Computed values

Calculations on Ba3SiO5 (space group I4/mcm) (gap: HSE06, wavelength: 589, thickness: 500) with r²SCAN with spin-orbit coupling, by independent particles and with the shift to HSE06's gap yield a spread of the absorption onset energy E_onset between polarisations (with SOC) of 0.08 eV, an optical absorption coefficient at 589 nm including spin-orbit coupling of 0 per μm, a maximum theoretical photovoltaic efficiency of a 500 nm thick absorber layer including spin-orbit coupling of 0.0 %, an IPA optical dielectric constant including spin-orbit interaction of 3.40 and an Abbe number with SOC of 46.9.